Computed values

[WC] BC₇K₈ (C222), close pair: cell spin magnetic moment = 2 μ_B, largest local magnetic moment (spin contribution) = 0.850 μ_B
[RS-DDH] Al₄As₆Ga₃Sb (Imm2), neutral Ga vacancy (V_Ga) (site 2 of 3), 28-atom cell (remark: doubtful): cell spin magnetic moment = 0.250 μ_B, largest local magnetic moment (spin contribution) = 0.029 μ_B
[r2SCAN+rVV10] CoK₅O₂Se (P4/mmm), neutral O vacancy (V_O), 36-atom cell: cell spin magnetic moment = 8 μ_B, largest local magnetic moment (spin contribution) = 1.935 μ_B
[DFT-r2SCAN] SrCaHf2O6 (Imm2), In substituting for Hf, 1 in 6: cell spin magnetic moment = 1 μ_B, largest local magnetic moment (spin contribution) = 0.143 μ_B
[DFT (LDA)] germanium disulphide (GeS₂) (I-42d), Zn dopant on a Ge site (Zn_Ge), 1 in 10: cell spin magnetic moment = 1.917 μ_B, largest local magnetic moment (spin contribution) = 0.167 μ_B
[AM05] BaIrO₆Pd (P312), neutral H interstitial defect (Hᵢ), 27-atom cell (remark: doubtful: the moment doesn't fit the electron count, so bands are partly filled on this k-mesh): cell spin magnetic moment = 7.572 μ_B, largest local magnetic moment (spin contribution) = 1.239 μ_B
[SOGGA] AuK₂Na₃O₄ (C2/m), Ca dopant on a K site (Ca_K), 1 in 6 (remark: doubtful: the moment doesn't fit the electron count, so bands are partly filled on this k-mesh): cell spin magnetic moment = 0.521 μ_B, largest local magnetic moment (spin contribution) = 0.094 μ_B
[DFT-HSE06] RuCoCu2 (P4/mmm), Pd substituting for Ru, 1 in 9 (remark: doubtful): cell spin magnetic moment = 30 μ_B
[DFT-PBEsol] Cu2CdGeTe4 (I-42m), Y substituting for Cd, 1 in 4 (remark: doubtful): cell spin magnetic moment = 0.452 μ_B, largest local magnetic moment (spin contribution) = 0.060 μ_B
[DFT-PBEsol] dicesium plutonyl tetrachloride (Cs₂PuO₂Cl₄) (C2/m), N dopant on an O site (N_O), 25% N: cell spin magnetic moment = 3 μ_B, largest local magnetic moment (spin contribution) = 1.638 μ_B
[DFT-r2SCAN] B₅H₃O₁₁Sr₂ (C2), neutral H vacancy (V_H) (1-fold site), 42-atom cell: cell spin magnetic moment = 1 μ_B, largest local magnetic moment (spin contribution) = 0.683 μ_B
[r2SCAN+rVV10] orthorhombic copper metagermanate, Ag dopant on a Ge site (Ag_Ge), 1 in 8 (remark: not the ground state): cell spin magnetic moment = 5.003 μ_B, largest local magnetic moment (spin contribution) = 0.698 μ_B
[DFT-PBEsol] CrN₄Ti₃ (Pmmm), neutral H interstitial defect (Hᵢ), 32-atom cell (remark: doubtful): cell spin magnetic moment = 7.811 μ_B
[DFT-PBEsol] Na₂O₆SiTe (R3), neutral Si-on-Te antisite (Si_Te), 40-atom cell: cell spin magnetic moment = 2 μ_B, largest local magnetic moment (spin contribution) = 0.441 μ_B
[r2SCAN+rVV10] MoSe₃TeW (P-6m2), As dopant on a Se site (As_Se) (site 2 of 3), 1 in 18 (remark: doubtful): cell spin magnetic moment = 0.221 μ_B, largest local magnetic moment (spin contribution) = 0.038 μ_B
[DFT-r2SCAN] FLiNiO₄S (P-1), neutral S vacancy (V_S), 32-atom cell: cell spin magnetic moment = 0.000 μ_B, largest local magnetic moment (spin contribution) = 1.775 μ_B
[DFT-r2SCAN] CuCdAlTe3 (Cm), Mn substituting for Cu, 1 in 6 (remark: doubtful: the moment doesn't fit the electron count, so bands are partly filled on this k-mesh): cell spin magnetic moment = 4.25 μ_B, largest local magnetic moment (spin contribution) = 4.444 μ_B
[r2SCAN+D3(BJ)-ATM] Cd₂HgSSe₂ (P3m1), As dopant on a Se site (As_Se) (next to 1 Cd and 3 Hg), 1 in 8 (remark: doubtful: the moment doesn't fit the electron count, so bands are partly filled on this k-mesh): cell spin magnetic moment = 0.555 μ_B, largest local magnetic moment (spin contribution) = 0.135 μ_B
[TPSS] galena (lead monosulfide), Sb dopant on a S site (Sb_S), 12.5% Sb (remark: doubtful): cell spin magnetic moment = 0.185 μ_B, largest local magnetic moment (spin contribution) = 0.030 μ_B
[r2SCAN+rVV10] Bi₃InS₆ (Cm), Si dopant on a Bi site (Si_Bi) (site 3 of 3), 1 in 9 (remark: doubtful): cell spin magnetic moment = 0.260 μ_B, largest local magnetic moment (spin contribution) = 0.041 μ_B
[DFT-PBEsol] BK₂LiO₃ (P1), N dopant on an O site (N_O) (site 3 of 3), 1 in 18: cell spin magnetic moment = 1 μ_B, largest local magnetic moment (spin contribution) = 0.422 μ_B
[DFT-r2SCAN] Cs2InCrBr6 (Fm-3m), neutral O interstitial, 30-atom cell (remark: not the ground state): cell spin magnetic moment = 11 μ_B
[DFT-HSE06] spinel Mg₂O₄V, Re dopant on a Mg site (Re_Mg), 1 in 8 (remark: doubtful): cell spin magnetic moment = 3 μ_B, largest local magnetic moment (spin contribution) = 2.251 μ_B
[DFT (LDA)] In3Ga5Se8 (P3m1), neutral Ga vacancy (site 3 of 5), 64-atom cell (remark: doubtful): cell spin magnetic moment = 0.299 μ_B, largest local magnetic moment (spin contribution) = 0.021 μ_B
[r2SCAN+rVV10] NO₂TiY (I2₁2₁2₁), neutral Ti vacancy (V_Ti), 40-atom cell: cell spin magnetic moment = 2 μ_B, largest local magnetic moment (spin contribution) = 0.351 μ_B
[DFT-HSE06] Mn5Fe3 (Cmmm), neutral N interstitial, 32-atom cell (remark: doubtful: the result may owe much to the strain of another method's geometry): cell spin magnetic moment = 108.4 μ_B, largest local magnetic moment (spin contribution) = 3.777 μ_B
[DFT-PBEsol] Cl₆CsInPb (P312), Au dopant on a Pb site (Au_Pb), 1 in 6: cell spin magnetic moment = 1 μ_B, largest local magnetic moment (spin contribution) = 0.429 μ_B
[r2SCAN+SOC] rock-salt magnesium selenide, P dopant on a Mg site (P_Mg), 1 in 16: cell spin magnetic moment = 0.999 μ_B, largest local magnetic moment (spin contribution) = 0.349 μ_B, maximum absolute site-resolved orbital moment m_orb = 0.000 μ_B
[DFT-r2SCAN] rubidium(I) oxide (Rb₂O) (R-3m), neutral Rb vacancy (V_Rb) (site 2 of 2), 24-atom cell: cell spin magnetic moment = 1 μ_B, largest local magnetic moment (spin contribution) = 0.161 μ_B
[AM05] Hf₂O₈TiZr (Pm), N dopant on an O site (N_O) (site 7 of 8), 12.5% N: cell spin magnetic moment = 1 μ_B, largest local magnetic moment (spin contribution) = 0.472 μ_B
[DFT-PBEsol] Cd₂MgTe₆Zn₃ (Cm), neutral Cd vacancy (V_Cd) (site 1 of 2), 36-atom cell (remark: doubtful): cell spin magnetic moment = 0.419 μ_B, largest local magnetic moment (spin contribution) = 0.060 μ_B
[DFT-HSE06] Ba₃InO₉Ti₂ (P-3m1), neutral Ti self-interstitial (Tiᵢ), 30-atom cell: cell spin magnetic moment = 0.000 μ_B, largest local magnetic moment (spin contribution) = 0.000 μ_B